Calculated properties

DFT (PBE) gives CoCu in Pm-3m a magnetic moment per atom of 0.73 μB/atom.

DFT (PBE) gives Co3FeMn2Ni6 in No. 25 (-0.8% biaxial strain in the (001) plane) a magnetic moment per atom of 1.39 μB/atom.

revPBE predicts that a free-standing 2D crystal of HfS6TiV has a magnetic moment per atom of 0.12 μB/atom.

DFT (PBE) gives Ga10Lu3Ni in No. 8 a magnetic moment per atom of 0.00 μB/atom.

DFT (PBE) predicts that CoGaNiTi in No. 99 (on the lattice of TiCoNiAl) has a magnetic moment per atom of 0.23 μB/atom.

r2SCAN meta-GGA predicts that AlFe in No. 221 (-0.8% biaxial strain in the (001) plane) has a magnetic moment per atom of 0.40 μB/atom.

PBE+U gives Rb4Mn3O6 in P-1 a magnetic moment per atom of 0.00 μB/atom.

r2SCAN meta-GGA predicts that CoCu3 in No. 166 has a magnetic moment per atom of 0.47 μB/atom.

revPBE gives AlBiMn4Pd2 in No. 8 (remark: not the ground state) a magnetic moment per atom of 1.94 μB/atom.

PBE+U predicts that AlFeO6Y2 in No. 225 (at 10 GPa) has a magnetic moment per atom of 0.50 μB/atom.

HSE06 hybrid DFT predicts that PrN in Fm-3m (+1% biaxial strain in the (001) plane) (remark: doubtful: the cells may be in different spin or electronic states, so their differences needn't come from the stated change) has a magnetic moment per atom of 0.98 μB/atom.

vdW-DF2 predicts that KS2V in No. 160 (on the lattice of KVSe2) has a magnetic moment per atom of 0.50 μB/atom.